formula & symmetry & case & theory & result \\
\hline
A15 Nb$_{3}$Ge & Pm$\bar{3}$n & - & PBEsol+DMFT & maximum PM-phase persistent d-shell moment 0.147 μ_B; maximum instantaneous local moment of a d shell 1.726 μ_B; quasiparticle mass enhancement 1/Z 1.117 \\
AlSnIr$_{2}$Fe$_{2}$Ti$_{2}$ & P$\bar{4}$m2 & -1% uniaxial strain parallel to [110] & PBEsol+DMFT & maximum PM-phase persistent d-shell moment 0.710 μ_B; maximum instantaneous local moment of a d shell 1.794 μ_B; quasiparticle mass enhancement 1/Z 2.050 \\
Cu$_{3}$LaO$_{4}$ & Pm$\bar{3}$n & under 12 GPa pressure & PBEsol+DMFT & maximum PM-phase persistent d-shell moment 0.143 μ_B; maximum instantaneous local moment of a d shell 0.646 μ_B; quasiparticle mass enhancement 1/Z 1.337 \\
FeGa2 & Fddd & on the lattice of FeAl2 & PBEsol+DMFT & maximum PM-phase persistent d-shell moment 0.163 μ_B; maximum instantaneous local moment of a d shell 1.748 μ_B \\